Simulation summary

According to HSE, Ge on Zr's site next to Hf on Zr's site in monoclinic ZrO2 in P21/c (charge -1, spin 1/2, about C1 symmetry, nucleus: O with 3 Zr at 2.10 to 2.21 Å, 2.46 Å from the atom with the most spin) (remark: this charge is never the stable one) has a principal component of A(¹⁷O) with the smallest absolute value of -27.6 MHz, an intermediate-magnitude principal value of the ¹⁷O hyperfine tensor of -27.6 MHz, a largest-magnitude principal value of the ¹⁷O hyperfine tensor of -51.4 MHz and a core-polarisation term of the isotropic ¹⁷O HFCC of 6.02 MHz.
According to r²SCAN, Al3Sc in Pm-3m (L12 structure, in hydrostatic tension) (remark: not checked against measurements; in r2SCAN an instability sets in before the peak) has an ideal hydrostatic tensile strength (first maximum of the true stress) of 15.5 GPa, a mean linear strain ε_eng at σ_peak of 14 % and a theoretical strength σ_th as a fraction of the triaxial elastic modulus 3B of 0.055.
According to r²SCAN+rVV10, Hf_1 on monolayer MoSe2 (remark: the adatom is metastable, as it's lower once it enters or rearranges the surface; functionals disagree on its spin) has an adatom–Se bond length (shortest) at the most stable site of 2.54 Å, a vertical distance above the outermost atom of the clean surface, at the minimum-energy site of 1.69 Å, a Bader charge at the most stable site of 1.06 e and an absolute value of the Hirshfeld-projected spin moment on the adatom, most stable site of 1.92 μB.
According to r²SCAN+rVV10, a nonpolar o-phase (Pbcn) HfO2 (011) film with 3 layers of metal ions and vacuum on both sides (hkl relative to a 4.9 Å × 5.7 Å × 5.2 Å cell, unpassivated) (remark: the same calculation in HSE06 missed its lab check; it may have no barrier to the lower form; only metastable; the k-mesh can miss a band edge) has a bulk-referenced IP of the surface with the higher vacuum energy of 7.15 eV and an ionization energy from the bulk VBM at the surface with the lower vacuum level of 7.01 eV.
According to r²SCAN+rVV10, the reaction Ca* + F* + HI(g) → CaI* + HF(g) at a top Ca atom (originally bonded to 7 F) on (111) CaF2 (A = 1.52 nm² per surface cell) (remark: not checked against measurements) has a ligand uptake energy (negative = exothermic) of -0.20 eV.
At the transition-state theory on r²SCAN+rVV10 level, the ligand transfer F* + B(CH3)3 → CH3* + BF(CH3)2, which hands CH3 to a top Ga atom (originally bonded to 3 F and 2 O) on fluorinated β-Ga2O3 (010) surface with an F coverage of 11.6 nm⁻² (A = 1.37 nm² per surface cell) (remark: this method missed its lab check on barriers; the surface is metastable, as it has a lower form) shows a log10(k/s⁻¹) from the adsorbed state at 150 °C of 8.2, a log10(k/s⁻¹) from the adsorbed state at 250 °C of 8.9 and a log10(k/s⁻¹) from the adsorbed state at 350 °C of 9.5.
According to PBE0-D3(BJ)//ωB97X-D3(BJ), the reactant complex of the gas-phase ligand exchange Rh(EtCp)(CO)2 + Al(CH3)3 → Rh(CH3)(CO)2 + Al(EtCp)(CH3)2 (singlet) (remark: not checked against measurements) has an enthalpy minus the summed enthalpies of the isolated reactants, all at 298 K of -56.1 kJ/mol.
At the HSE level, oxygen interstitial near the heterointerface of an amorphous ZrO2 film on amorphous SiO2 (depth 0.4 Å in amorphous ZrO2 measured from interface 1, bonds to 1 O and 1 Zr in the +2 charge state and to 1 Si and 1 Zr in the -2 state) (remark: one site in one model; includes a wider rearrangement of the stack; not converged with the cell's size; this method missed its lab check) shows a (0/-2) charge transition level above the VBM of amorphous SiO2 of 2.12 eV and an E_C − E_t (0/-2, a-SiO2) of 5.36 eV.
According to ωB97M-V/C-PCM//B3LYP-D4, the aqueous cleavage of the Si-N bond of Si(NHSiH3)2(NH2)-NH2 (a cluster model of silicon nitride) by H2PO4⁻ (3 further explicit waters, etchant at 1 mol/L, associative path) (remark: this method missed its lab check; ωB97M-V's Si-N barriers are far below those from measured etch rates) has an overall free-energy barrier ΔG‡ (25 °C, largest climb from the reactants or any earlier minimum) of 53.8 kJ/mol and a decadic logarithm of the Eyring–Polanyi rate per bond in s⁻¹ at 25 °C with etchant at 1 mol dm⁻³ of 3.4.
According to harmonic transition-state theory on RPBE//rev-vdW-DF2, the dissociation of adsorbed CH3OH into CH2OH* and H* on Ir(111) bearing 1.9 hexafluoroacetylacetonate per nm² (1.61 nm² cell, hfac: hexafluoroacetylacetonate) has a lg(k_rev/s⁻¹) at 300 °C, site-normalised, unit coverages of 6.4.
According to PBEsol on r²SCAN geometries, vacancy-mediated migration of Au in hexagonal TiB2 (titanium diboride) in P6/mmm, no. 191 (substitutional on the Ti site, paired with a Ti vacancy, chemical potentials limited by the elemental phases or spontaneous vacancy formation, competing compounds neglected) (remark: the same calculation in r2SCAN missed its lab check; may not be converged with the cell's size; an upper bound; diffusion in real samples may be far faster) has a diffusion activation energy at the equilibrium vacancy concentration under Ti-rich conditions of 10.47 eV and a diffusion activation energy at the equilibrium vacancy concentration under B-rich conditions of 7.08 eV.
At the GGA-PBEsol level, Al diffusion along the Σ13 (510)[001] symmetric tilt grain boundary in fcc Cu (remark: the same calculation in r2SCAN missed its lab check; may depend on the cell's width) shows an activation energy in the easiest direction minus the bulk value of -1.19 eV and a Q_gb − Q_v + E_seg (minimum over directions, E_seg < 0 for segregation) of -1.45 eV.